According to BLYP, K2HgO2 (110) (I4/mmm) (film thickness 8.3 Å) has a conduction band minimum below the vacuum level of 1.52 eV.
According to GGA-PBE, ordered In0.5Al0.5N (10-10) (R-3m) (film thickness 5.4 Å) has a surface formation energy of 1.59 J/m^2.
At the GGA-PBE level, a neutral sulfur vacancy (VS) in Li3PS2Se2 (P-42_1m) (32 atoms/cell) shows a largest displacement of a host atom of 0.708 angstrom.
At the GGA-PBEsol level, ordered In0.4Ga0.2Al0.4P (010) (Cm) (film thickness 4.0 Å) shows an average nearest-neighbor distance of 2.336 angstrom, a height difference between the highest and lowest nuclei in the film of 2.654 angstrom and a closest atom–atom distance of 2.285 angstrom.
According to PET-OMAD-S (machine-learned potential), a neutral titanium vacancy (VTi) (site 1 of 4) in Ti9WGe6 (Amm2) (pure-element reservoirs, 32-atom supercell) has an E_form of 2.70 eV.
At the MACE-MPA-0 (machine-learned potential) level, manganese on the ruthenium site (MnRu) in RuAl2 (I4/mmm) (1-in-9 replacement) shows a substitution energy of 1.22 eV.
At the GGA-PBEsol level, HgZn2Se3 (100) (Imm2) (film thickness 6.1 Å) shows an average nearest-neighbor distance of 2.433 angstrom, a height difference between the highest and lowest nuclei in the film of 4.632 angstrom and a closest atom–atom distance of 2.379 angstrom.
At the r²SCAN level, bismuth on the germanium site (BiGe) in ordered Ge0.25Si0.75O2 (Immm) (1-in-4 replacement) shows a maximum local spin moment of 0.152 μ_B.
At the MACE-MPA-0 (machine-learned potential) level, IrCoGeSi (100) (P2_1) (film thickness 13.8 Å) shows a surface formation energy of 1.43 J/m^2.
According to GGA-PBE, hcp cobalt metal (0001) (film thickness 10.1 Å) has an average nearest-neighbor distance of 2.447 angstrom, a height difference between the highest and lowest nuclei in the film of 7.997 angstrom and a closest atom–atom distance of 2.434 angstrom.
According to PET-OMat-S+D3(BJ) (machine-learned potential), a two-dimensional structure of ordered Hf0.75Ti0.25S2 (P2/m) (1L) has an E_form of -1.53 eV/atom.
According to GGA-PBEsol, the (100) surface of RhO2 (P42/mnm) (4.5 Å film) has a surface formation energy of 1.68 J/m^2.
At the PET-OMat-S+D3(BJ) (machine-learned potential) level, a neutral I vacancy (site 4 of 6) in Pb2ClI3 (P3m1) (36-atom cell, from the pure elements) shows an E_form of 2.55 eV.
At the GGA-PBE level, a neutral Al-on-P antisite (next to 1 Al and 3 Ga) in GaAlP2 (R3m) (28-atom cell) (remark: doubtful: the moment doesn't fit the electron count, so bands are partly filled on this k-mesh) shows a total spin magnetic moment of the cell of 1.837 μ_B and a maximum local spin moment of 0.131 μ_B.
According to HSE06@PBE, Ga3Te2S (C2/m) has a calculated electronic band gap of 1.56 eV.
At the GGA-PBEsol level, the (001) surface plane of TiO2 (titanium(IV) oxide) (Pnma) (film thickness 9.0 Å) shows a calculated electronic band gap of 2.63 eV. As measured, bulk TiO2 (phase not stated) has a band gap of 3.0 eV (bulk).
According to GGA-PBE, Al6P5N (P31m) (remark: doubtful) has a CBM effective mass of 0.39 m_e.
At the GGA-PBEsol level, fluorine on the oxygen site (FO) (site 2 of 4) in Ba2SrHf3O9 (Cmmm) (11.1% F doping) shows a calculated maximum gap around the Fermi energy of 3.536 eV and a calculated energy separation between the highest filled and lowest empty states of 0.000 eV.
At the GGA-PBEsol level, neutral gold on the antimony site (AuSb) in Y3Au3Sb4 (I-43d) (pure-element reservoirs, 40-atom supercell) shows an E_form of 1.29 eV.
According to GGA-PBE, ScVSi2 (100) (Pmn2_1) (film thickness 5.4 Å) has a surface formation energy of 1.63 J/m^2.
According to GGA-PBEsol, lead on the indium site (PbIn) (next to 1 S and 3 Se) in a sheet of In2SSe2 (25% Pb doping) (remark: doubtful) has an electron work function of 5.84 eV.
At the PET-OMat-S (machine-learned potential) level, PdInSn2 (P-3m1) shows a mean atomic volume of 24.9 Å3/atom.
At the GGA-PBE level, Ag2Al3 (C2/m) shows a closest atom–atom distance of 2.679 angstrom.
At the r²SCAN level, silicon on the germanium site (SiGe) in ThRu2Ge2 (I4/mmm) (1-in-10 replacement) shows an a-axis lattice constant of 4.278 angstrom, a cell length c of 9.905 angstrom, a mean dopant–neighbour distance over the 5 closest atoms of 2.419 angstrom and a volume change per atom of -0.546 %.
At the GGA-PBE level, FeSbAs (Pmn2_1) shows an E_form of -0.09 eV/atom.
According to r²SCAN, NiFe (11-20) (P-6m2) (film thickness 6.2 Å) (remark: doubtful) has an electronic DOS in a window of about ±0.2 eV centered on the Fermi energy of 0.671 states/eV per atom and a spin polarisation near the Fermi level of -59.63 %.
At the PW91 level, BaRh2AsP (I4mm) (remark: doubtful: it includes the strain energy of another functional's geometry) shows an E_form of -0.91 eV/atom.
At the PET-OMat-S (machine-learned potential) level, Ti2BC (100) (P2_1/m) (film thickness 8.7 Å) shows a surface formation energy of 1.59 J/m^2.
According to LAK, niobium on the molybdenum site (NbMo) in a sheet of ZrMo2O8 (zirconium(IV) molybdate) (25% Nb doping) has a total spin magnetic moment of the cell of 1 μ_B.
At the GGA-PBE level, HfSiC2 (P3m1) shows a lowest optical phonon frequency at Γ (imaginary shown as negative) of 31.36 cm⁻¹.
According to GGA-PBEsol, ordered Ga0.25Al0.75 (100) (P2_1/m) (film thickness 19.9 Å) has an electronic DOS in a window of about ±0.2 eV centered on the Fermi energy of 0.395 states/eV per atom.
At the PBE+D4 level, the (010) surface of CuGaAsCl (Cc) (3.9 Å film) (remark: doubtful: it includes the strain energy of another functional's geometry) shows a surface formation energy of 0.34 J/m^2.